CrAl12, (001) surface slab, roughly 8 angstroms thick
functional: HSE
spin polarization ratio near the Fermi energy: 31.08 %
largest local spin magnetic moment μ_spin: 2.954 μ_B

Sr3IrN3 in P63/m, O substituting for N, 1 in 12
functional: r²SCAN
cell length a: 7.694 Å
c-axis length: 5.279 Å
lattice volume change on a per-atom basis: -0.453 %

hexagonal CaSb in P6_3/mmc, No. 194, (10-10) slab, 12.3 Å thin film
functional: r²SCAN
avg. NN distance rNN: 3.062 Å
slab thickness between the outermost nuclei: 10.09 Å
minimum distance between any two atoms: 2.876 Å

monoclinic Sr6AgIn in C2/m, No. 12, point defect In(i)^×, supercell size: 32 atoms, reference: pure elements
functional: r2SCAN+SOC
remark: doubtful: it includes the strain energy of another functional's geometry
ΔEf: -0.63 eV

triclinic Li2TlMnBr6 in P-1, No. 2, (100) slab, 15.6 Å thin film
functional: GGA-PBEsol
largest local spin magnetic moment μ_spin: 3.670 μ_B

tetragonal AgCu2I4 in I-4, No. 82, point defect Te(I), on 1 of 20 sublattice sites
functional: r²SCAN
cell length a: 6.173 Å
c-axis length: 11.87 Å
average nearest-neighbor distance at the 3-coordinate dopant site: 2.552 Å
lattice volume change on a per-atom basis: -0.617 %

monoclinic CdHg6Te7 in Cm, No. 8, point defect V(Te)^× (site 7 of 7), calculated in a cell of 42 atoms
functional: LDA
calculated HOMO-LUMO energy gap ΔEHL: 0.000 eV

monoclinic ZrGeO4 in C2/c, No. 15, point defect Ag(Zr), on 1 of 4 sublattice sites
functional: r²SCAN
cell length a: 6.895 Å
cell parameter along the b axis: 10.75 Å
c-axis length: 4.852 Å
average nearest-neighbor distance at the 8-coordinate dopant site: 2.310 Å
lattice volume change on a per-atom basis: 1.528 %

rhombohedral In6NP4As in R3, No. 146
functional: HSE
hole effective mass mh* harmonically averaged over directions: 0.159 m_e

trigonal BiSF in P3m1, No. 156, freestanding sheet, 3-layer
functional: HSE12
remark: doubtful
VBM depth below vacuum: 7.77 eV

monoclinic PdGeBi in C2/m, No. 12, (100) slab, 8.8 Å thin film
functional: r²SCAN
workfunction: 4.32 eV

orthorhombic SrCaSeS3 in Aem2, No. 39
functional: WC
remark: doubtful: it includes the strain energy of another functional's geometry
E_f: -1.41 eV/atom

tetragonal LaSc5Rh4 in P4/mmm, No. 123, (110) slab, 9.1 Å thin film
functional: GGA-PBEsol
electronic DOS in a window of about ±0.2 eV centered on the Fermi energy: 0.815 states/eV per atom

In3Zn2Ga10P15 in P1, close pair
functional: HSE
remark: doubtful: it includes the strain energy of another functional's geometry
pair interaction energy (negative = attractive): 0.020 eV

AgCd2AlS4 in I-42m
functional: GGA-PBEsol
remark: doubtful
hole effective mass mh* harmonically averaged over directions: 0.670 m_e

monoclinic VSn2O6 in C2/m, No. 12
functional: r²SCAN
remark: doubtful
effective mass of electrons: 4.18 m_e

CoTeMoO6 in P21212
functional: HISS
remark: not the ground state; doubtful
effective mass of electrons: 1.36 m_e

trigonal TiSn3S2Se6 in P3m1, No. 156, point defect Sc(Ti), on 1 of 4 sublattice sites
functional: r2SCAN+D3(BJ)
remark: doubtful
substitution energy: -0.93 eV

Sr2Au3Ga6 in P31m, neutral Ga vacancy (4-fold site), 33-atom cell
functional: r2SCAN+SOC
electronic DOS in a window of about ±0.4 eV centered on the Fermi energy: 0.408 states/eV per atom

rhombohedral SbSeCl in R-3m, No. 166, freestanding sheet, 3-layer
functional: r2SCAN+D3(BJ)
calculated minimum direct band gap: 1.129 eV

tetragonal MgPd5Zn2 in I4/mmm, No. 139, point defect Zn(Mg)^×, supercell size: 32 atoms, reference: pure elements
functional: r²SCAN
ΔEf: 0.62 eV

Fr2MoOCl5 in I4mm, (100) surface, 10.9 Å film
functional: GGA-PBEsol
largest local spin magnetic moment μ_spin: 0.442 μ_B

rhombohedral Ge6C in R3m, No. 160, point defect V(Ge)^× (site 8 of 12), calculated in a cell of 42 atoms
functional: GGA-PBEsol
electronic DOS in a window of about ±0.4 eV centered on the Fermi energy: 0.194 states/eV per atom

tetragonal SrAuP in I4_1md, No. 109, (100) slab, 6.4 Å thin film
functional: r²SCAN
surface energy per unit area: 0.99 J/m^2